Calculated properties

BiInS$_{2}$ (#11); DFT-HSE06; calculated minimum direct band gap 0.22 eV; calculated band gap with SOC 0.00 eV
Sc$_{2}$Sn$_{2}$O$_{7}$ (#12); DFT-HSE06; calculated minimum direct band gap 4.70 eV
Ca$_{3}$Nd$_{2}$Ge$_{4}$ (#14); DFT-HSE06 (remark: 4f levels left out); calculated minimum direct band gap 0.53 eV
chalcopyrite MgSnAs$_{2}$; r²SCANh; calculated minimum direct band gap 1.45 eV; calculated band gap with SOC 1.37 eV; mass density 4.43 g/cm³; energy relative to the most stable decomposition products -44 meV atom⁻¹
Cu2HgSnTeS3 (Cm); DFT-HSE06; calculated minimum direct band gap 0.63 eV; mass density 5.89 g/cm³
BaVTeO$_{6}$ (#163); DFT-HSE06; calculated minimum direct band gap 3.19 eV; calculated band gap with SOC 3.17 eV
ZnSc$_{2}$O$_{4}$ (#12); r²SCANh; calculated minimum direct band gap 4.30 eV; mass density 4.45 g/cm³; energy relative to the most stable decomposition products 126 meV atom⁻¹
KYGe2O6 (C2/c); DFT-HSE06; calculated minimum direct band gap 5.50 eV; calculated band gap with SOC 5.49 eV; mass density 4.24 g/cm³; energy relative to the most stable decomposition products -9 meV atom⁻¹
Mg3Te2Se (Cc); DFT-HSE06; calculated minimum direct band gap 3.20 eV; calculated band gap with SOC 2.98 eV
Ag2CdSnS4 (Pmn21); DFT-HSE06; calculated minimum direct band gap 1.40 eV
Sc$_{3}$Ga$_{5}$O$_{12}$ (#230); DFT-HSE06; calculated minimum direct band gap 5.45 eV; calculated band gap with SOC 5.45 eV; mass density 5.26 g/cm³; energy relative to the most stable decomposition products 58 meV atom⁻¹
Mg$_{8}$V$_{5}$O$_{16}$ (#1); DFT-HSE06; calculated minimum direct band gap 1.47 eV
Mg2CdZn2S5 (I-4m2); DFT-r2SCAN; calculated minimum direct band gap 2.81 eV
ordered In$_{0.75}$Al$_{0.25}$Sb (#121); DFT-HSE06; calculated minimum direct band gap 0.84 eV
YTiNbO$_{6}$ (#14); DFT-HSE06; calculated minimum direct band gap 4.95 eV; calculated band gap with SOC 4.95 eV
LiSr4B3N6 (Im-3m); DFT-HSE06; calculated minimum direct band gap 4.23 eV
ScSbS$_{3}$ (#62); HSE06+D3; calculated minimum direct band gap 2.11 eV; mass density 4.02 g/cm³; energy relative to the most stable decomposition products -1 meV atom⁻¹
LiBeP (#129); DFT-r2SCAN; calculated minimum direct band gap 1.99 eV
CdInSbTe (#160); DFT-r2SCAN; calculated minimum direct band gap 0.46 eV
spinel ZnRh$_{2}$O$_{4}$; DFT-HSE06; calculated minimum direct band gap 2.92 eV; mass density 7.26 g/cm³; energy relative to the most stable decomposition products -84 meV atom⁻¹; vs experimental value: band gap = 2.2 eV (spinel, approximate)
NiHfF$_{6}$ (#148); DFT-HSE06; calculated minimum direct band gap 6.63 eV
HgGa4Sb4Te (R3m); r²SCAN+rVV10; calculated minimum direct band gap 0.21 eV
Ba$_{3}$Y$_{2}$O$_{6}$ (#139); r²SCAN0; calculated minimum direct band gap 4.91 eV; mass density 5.61 g/cm³; energy relative to the most stable decomposition products 55 meV atom⁻¹
ordered Mg$_{0.25}$Zn$_{0.75}$Se (#215); DFT-HSE06; calculated minimum direct band gap 2.64 eV